formula	symmetry	case	method	volume [Å³ per atom]
GaAl3PAs3	Pm	-	GGA-PBEsol	22.2
tetragonal VTi$_3$O$_8$	P-4m2	at 2.5 GPa	GGA-PBE	11.3
HfTaC	P3m1	-	WC	14.7
monoclinic GeSiCSn	Cm	-0.75% biaxial strain in the (001) plane	r²SCAN	18.1
beta-Ge$_3$N$_4$	P6$_3$/m	-	GGA-PBEsol	12.4
PdIr3GeSi	Pmma	at 12 GPa	PET-OMAD-S (machine-learned potential)	13.5
monoclinic CrMo$_2$Sc	P2/m	+2% biaxial strain in the (100) plane	GGA-PBE	16.1
ZrTaGe2	Pmmm, no. 47	-	PET-OMAD-S (machine-learned potential)	17.5